At the r²SCAN level, KAlSi (space group I4_1md) shows a V/N of 25.7 Å3/atom.
At the r²SCAN level, CaTi2Al20 (space group Fd-3m) shows a V/N of 16.9 Å3/atom.
According to r2SCAN+rVV10, In2SeS2 (space group I4_1md) has a V/N of 30.2 Å3/atom.
According to r2SCAN+rVV10, CaMgCu (space group Pnma) has a V/N of 22.4 Å3/atom.
According to r²SCAN, BaIn2 (space group Imma) has a V/N of 32.6 Å3/atom.
At the r2SCAN+rVV10 level, Hf2TiC2Cl2 (space group R-3m) shows a V/N of 15.4 Å3/atom.
At the r²SCAN level, NaSbBr2F4 (space group P4_2/m) shows a V/N of 21.6 Å3/atom.
At the r²SCAN level, ReTc3 (space group Pm-3m) shows a V/N of 14.4 Å3/atom.